{"formula": "wurtzite AlN", "sg": "P63mc", "case": "Sb on N's site, net spin 1 μB at charge +1 and 0 μB at charge 0", "xc": "r2SCAN + one-dimensional multiphonon theory with HSE06 coupling", "remark": "the carrier changes its orbital on the way; from an extrapolated curve; such values missed their lab check badly, and real capture can be far faster", "direct multiphonon-emission cross section for valence-band hole capture at 300 K, q = 0 [cm²]": 9e-17}
{"formula": "β-Si3N4", "case": "Ti replacing Si paired with a N vacancy, N site with Si coordination number 3 and average bond distance 1.74 Å, supercell moment 0 μB for charge -1, 1 μB for charge -2, metastable atomic arrangement for charge -1", "xc": "HSE06 + one-dimensional multiphonon theory", "remark": "other routes probably dominate; such values missed their lab check badly, and real capture can be far faster", "direct non-radiative multiphonon capture cross-section for electrons at 300 K, defect initially in charge state -1 [cm²]": 1.1e-22, "direct non-radiative multiphonon capture cross-section for electrons at 150 K, defect initially in charge state -1 [cm²]": 1e-23, "direct non-radiative multiphonon capture cross-section for electrons at 450 K, defect initially in charge state -1 [cm²]": 5.2e-22, "direct multiphonon electron capture coefficient at 300 K for the defect in charge state -1 [cm³/s]": 1.5e-15, "E_σ for electron capture near 300 K, initial charge state q = -1 [eV]": 0.09}
{"formula": "monoclinic HfO2", "sg": "P21/c", "case": "C on O's site next to La on Hf's site, on the O site with 4 Hf neighbours at a mean 2.20 Å, net spin 1 μB at charge 0 and 0 μB at charge -1", "xc": "HISS + one-dimensional multiphonon theory with HSE06 coupling", "remark": "such values missed their lab check badly, and real capture can be far faster", "direct non-radiative multiphonon capture cross-section for electrons at 300 K, defect initially in charge state 0 [cm²]": 4.9e-20}
{"formula": "wurtzite GaN", "sg": "P63mc", "case": "P on N's site next to interstitial F, net spin 1 μB at charge +2 and 0 μB at charge +1, in a metastable form at charge +1", "xc": "HISS + one-dimensional multiphonon theory with HSE06 coupling", "remark": "it has rearranged away from the named sites; one charge is never the lowest (negative U); other routes probably dominate; depends on where the coupling is taken; such values missed their lab check badly, and real capture can be far faster", "direct non-radiative multiphonon capture cross-section for electrons at 300 K, defect initially in charge state +2 [cm²]": 3.2e-22}
{"formula": "alpha-Al2O3", "sg": "R-3c", "case": "interstitial Ni, net spin 0 μB at charge 0 and 1 μB at charge -1", "xc": "r2SCAN + one-dimensional multiphonon theory with HSE06 coupling", "remark": "one charge is never the lowest (negative U); from an extrapolated curve; such values missed their lab check badly, and real capture can be far faster", "direct non-radiative multiphonon capture cross-section for electrons at 300 K, defect initially in charge state 0 [cm²]": 1e-18}
{"formula": "4H-SiC", "case": "C antisite on the Si site paired with P replacing Si, both defects at cubic (k) sites of the Si sublattice, net magnetic moment 1 μB when the charge is 0 and 0 μB when it is -1", "xc": "DD-r2SCAN + one-dimensional multiphonon theory with HSE06 coupling", "remark": "one charge is never the lowest (negative U); such values missed their lab check badly, and real capture can be far faster", "direct non-radiative multiphonon capture cross-section for electrons at 300 K, defect initially in charge state 0 [cm²]": 7e-15}
{"formula": "BN", "sg": "F-43m", "case": "interstitial N, net spin 1 μB at charge 0 and 0 μB at charge -1", "xc": "HSE06 + one-dimensional multiphonon theory", "remark": "the carrier changes its orbital on the way; from an extrapolated curve; other routes probably dominate; such values missed their lab check badly, and real capture can be far faster", "direct multiphonon-emission cross section for valence-band hole capture at 300 K, q = -1 [cm²]": 1.9e-22, "direct multiphonon-emission cross section for valence-band hole capture at 150 K, q = -1 [cm²]": 3.1e-22, "direct multiphonon-emission cross section for valence-band hole capture at 450 K, q = -1 [cm²]": 2.3e-22, "hole capture coefficient C_p at 300 K by direct multiphonon capture, initial charge state -1 [cm³/s]": 2.1e-15, "E_a(σ_p) near 300 K, q = -1 before capture [eV]": -0.01}
{"formula": "3C-GaP", "case": "Rh replacing Ga, total magnetic moment 0 μB for q = +2 and 1 μB for q = +1", "xc": "HISS + one-dimensional multiphonon theory with HSE06 coupling", "remark": "such values missed their lab check badly, and real capture can be far faster", "direct multiphonon-emission cross section for valence-band hole capture at 300 K, q = +1 [cm²]": 2.2e-16}
{"formula": "diamond cubic Si", "sg": "Fd-3m", "case": "Au substitutional paired with Cr in an interstitial position, total magnetic moment 3 μB for q = 0 and 4 μB for q = -1", "xc": "HSE06 + one-dimensional multiphonon theory", "remark": "from an extrapolated curve; such values missed their lab check badly, and real capture can be far faster", "direct non-radiative multiphonon capture cross-section for electrons at 300 K, defect initially in charge state 0 [cm²]": 4.2e-15, "direct non-radiative multiphonon capture cross-section for electrons at 150 K, defect initially in charge state 0 [cm²]": 7.2e-15, "direct non-radiative multiphonon capture cross-section for electrons at 450 K, defect initially in charge state 0 [cm²]": 2.9e-15, "direct multiphonon electron capture coefficient at 300 K for the defect in charge state 0 [cm³/s]": 8.7e-08, "E_σ for electron capture near 300 K, initial charge state q = 0 [eV]": -0.02}
{"formula": "HfZrO4", "sg": "Pc", "case": "S on O's site, on the O site with 2 Hf + 1 Zr neighbours at a mean 2.11 Å, net spin 1 μB at charge +3 and 0 μB at charge +2, in a metastable form at charge +3", "xc": "HSE06 + one-dimensional multiphonon theory", "remark": "one charge is never the lowest (negative U); the host also self-traps holes; such values missed their lab check badly, and real capture can be far faster", "direct multiphonon-emission cross section for valence-band hole capture at 300 K, q = +2 [cm²]": 2.7e-19, "direct multiphonon-emission cross section for valence-band hole capture at 150 K, q = +2 [cm²]": 1.6e-20, "direct multiphonon-emission cross section for valence-band hole capture at 450 K, q = +2 [cm²]": 1.1e-18, "hole capture coefficient C_p at 300 K by direct multiphonon capture, initial charge state +2 [cm³/s]": 2e-12, "E_a(σ_p) near 300 K, q = +2 before capture [eV]": 0.10}
{"formula": "B4 ZnO", "case": "Ru replacing Zn, total magnetic moment 0 μB for q = +2 and 1 μB for q = +1, metastable configuration at q = +1", "xc": "HISS + one-dimensional multiphonon theory with HSE06 coupling", "remark": "a lower electronic state was found; from an extrapolated curve; other routes probably dominate; such values missed their lab check badly, and real capture can be far faster", "direct non-radiative multiphonon capture cross-section for electrons at 300 K, defect initially in charge state +2 [cm²]": 9e-15}
{"formula": "rhombohedral LaAlO3", "sg": "R-3c", "case": "Cu replacing Al, total magnetic moment 1 μB for q = -1 and 0 μB for q = -2", "xc": "DD-r2SCAN + one-dimensional multiphonon theory with HSE06 coupling", "remark": "such values missed their lab check badly, and real capture can be far faster", "direct non-radiative multiphonon capture cross-section for electrons at 300 K, defect initially in charge state -1 [cm²]": 5.1e-17}
{"formula": "zinc-blende Si0.5Ge0.5", "case": "B replacing Ge paired with a Ge vacancy, ordered alloy, total magnetic moment 1 μB for q = 0 and 0 μB for q = -1", "xc": "HSE06 + one-dimensional multiphonon theory", "remark": "the same atoms are lower as another defect; the spin is unsure; a lower electronic state was found; from an extrapolated curve; near or past the s-wave limit, so it only shows fast capture; such values missed their lab check badly, and real capture can be far faster", "direct multiphonon-emission cross section for valence-band hole capture at 300 K, q = -1 [cm²]": 3.6e-13, "direct multiphonon-emission cross section for valence-band hole capture at 150 K, q = -1 [cm²]": 9.4e-13, "direct multiphonon-emission cross section for valence-band hole capture at 450 K, q = -1 [cm²]": 2.1e-13, "hole capture coefficient C_p at 300 K by direct multiphonon capture, initial charge state -1 [cm³/s]": 6.2e-06, "E_a(σ_p) near 300 K, q = -1 before capture [eV]": -0.04}
{"formula": "rutile (TiO2)", "case": "Tc replacing Ti, total magnetic moment 2 μB for q = +1 and 3 μB for q = 0", "xc": "DD-r2SCAN + one-dimensional multiphonon theory with HSE06 coupling", "remark": "depends on the cell's size; from an extrapolated curve; other routes probably dominate; such values missed their lab check badly, and real capture can be far faster", "direct non-radiative multiphonon capture cross-section for electrons at 300 K, defect initially in charge state +1 [cm²]": 3.7e-21}
{"formula": "monoclinic InGaZnO4", "sg": "P2/m", "case": "F replacing O paired with F in an interstitial position, ordered cation arrangement, at the O site with 2 Ga and 2 Zn nearest neighbours, mean distance 1.99 Å, net magnetization 2 μB in charge state +2 and 1 μB in charge state +1, metastable structure in charge state +1", "xc": "DD-r2SCAN + one-dimensional multiphonon theory with HSE06 coupling", "remark": "from an extrapolated curve; other routes probably dominate; such values missed their lab check badly, and real capture can be far faster", "direct non-radiative multiphonon capture cross-section for electrons at 300 K, defect initially in charge state +2 [cm²]": 2.7e-24}
{"formula": "bixbyite In2O3", "sg": "Ia-3", "case": "Ti replacing In paired with an In vacancy, first In site 6-coordinate by O, mean 2.18 Å, second In site 6-coordinate by O, mean 2.19 Å, spin-only moments 1 μB (charge +1) and 0 μB (charge 0)", "xc": "HSE06 + one-dimensional multiphonon theory", "remark": "one charge is never the lowest (negative U); other routes probably dominate; such values missed their lab check badly, and real capture can be far faster", "direct non-radiative multiphonon capture cross-section for electrons at 300 K, defect initially in charge state +1 [cm²]": 3.3e-18, "direct non-radiative multiphonon capture cross-section for electrons at 150 K, defect initially in charge state +1 [cm²]": 1.4e-18, "direct non-radiative multiphonon capture cross-section for electrons at 450 K, defect initially in charge state +1 [cm²]": 4.7e-18, "direct multiphonon electron capture coefficient at 300 K for the defect in charge state +1 [cm³/s]": 8.3e-11, "E_σ for electron capture near 300 K, initial charge state q = +1 [eV]": 0.03}